Simulation summary

Ca3Au3Al8 [C2/m]; DFT (r2SCAN); cell volume per atom: 19 A^3/atom
La3Cu4Zn7 [C2/m]; DFT (r2SCAN); Im ε_inter at ħω = 0.5 eV: 95; Im ε_inter at ħω = 0.75 eV: 70; Im ε_inter at ħω = 1 eV: 49; Im ε_inter at ħω = 1.25 eV: 34; Im ε_inter at ħω = 1.5 eV: 28; Im ε_inter at ħω = 2 eV: 19
ZnTiSn(PO4)3 [R3c]; r2SCAN+U; Ti quadrupolar coupling constant CQ (absolute value): 54.7 MHz; position of the highest-frequency peak in the titanium NQR spectrum: 11.7 MHz; principal EFG component Vzz at the Sn site: 0.64 ×10²¹ V/m²; EFG asymmetry (Sn): 0.00; principal EFG component Vzz at the P site: 1.87 ×10²¹ V/m²; EFG asymmetry (P): 0.74
TiP2S6 [P4_2/m]; hybrid DFT (HSE06); calculated energy band gap: 1.9 eV